Computed values

| formula | space group | system | theory | result |
|---|---|---|---|---|
| tetragonal BeZn2 | P4/mmm | (110) surface, slab: large | the study of adsorption in BEEF-vdW (on RPBE's structures) | Bayesian error estimate σ for the adsorption energy of chlorine (BEEF-vdW) 0.22 eV; BEEF-vdW ensemble standard deviation of the OH adsorption energy 0.29 eV; standard deviation of E_ads(Cl) − E_ads(OH) over the BEEF-vdW ensemble 0.11 eV |
| trigonal NiTi4Te8 | P3m1 | (0001) surface, slab: large | the study of adsorption in BEEF-vdW (on RPBE's structures) | Bayesian error estimate σ for the adsorption energy of chlorine (BEEF-vdW) 0.13 eV |
| tetragonal Cu4Be | I4/mmm | (001) surface, slab: large | the study of adsorption in BEEF-vdW (on RPBE's structures) | Bayesian error estimate σ for the adsorption energy of chlorine (BEEF-vdW) 0.19 eV; BEEF-vdW ensemble standard deviation of the OH adsorption energy 0.23 eV; standard deviation of E_ads(Cl) − E_ads(OH) over the BEEF-vdW ensemble 0.13 eV |
| orthorhombic MgGaAl | Pnma | (210) surface, slab: large | the study of adsorption in BEEF-vdW (on RPBE's structures) | Bayesian error estimate σ for the adsorption energy of chlorine (BEEF-vdW) 0.19 eV; BEEF-vdW ensemble standard deviation of the OH adsorption energy 0.33 eV; standard deviation of E_ads(Cl) − E_ads(OH) over the BEEF-vdW ensemble 0.16 eV |